Crystal	Symmetry	Theory	Formation energy [eV/atom]
orthorhombic Ti$_{3}$Co$_{2}$Si$_{3}$	Cmcm	DFT (PBE)	-0.8
tetragonal Au$_{2}$In$_{3}$Sb	I$\bar{4}$2d	DFT (r2SCAN)	0.0
rhombohedral Li$_{9}$Al	R$\bar{3}$m	DFT (PBE)	0.0
NiTeO4	P21/c	r2SCAN+U	-1.2
hexagonal HfIrBe	P$\bar{6}$2m	DFT (PBEsol)	-0.8
tetragonal europium hydride bromide	P4/nmm	DFT (r2SCAN)	-1.6
tetragonal Cs$_{2}$NiH$_{4}$	I4/mmm	DFT (r2SCAN)	-0.2
tetragonal UCuAs$_{2}$	P4/nmm	DFT (r2SCAN)	-0.7
Ti3Mn2Sn3	Cmcm	DFT (r2SCAN)	-0.2
trigonal PbCdTi$_{2}$O$_{6}$	P$\bar{3}$	DFT (r2SCAN)	-2.5
cubic MnCoRhGe	F$\bar{4}$3m	DFT (r2SCAN)	-0.4
cubic Ti$_{4}$Os$_{7}$Si$_{6}$	Im$\bar{3}$m	DFT (PBE)	-0.6
GaHfTe	P4/nmm	DFT (PBE)	-0.6
rhombohedral FeCo$_{3}$Ga	R3m	DFT (r2SCAN)	-0.1
monoclinic FrCuCl$_{3}$	C2/c	r2SCAN+rVV10	-1.4
tetragonal SrY$_{2}$Fe$_{2}$O$_{7}$	P4$_{2}$/mnm	r2SCAN+U	-2.9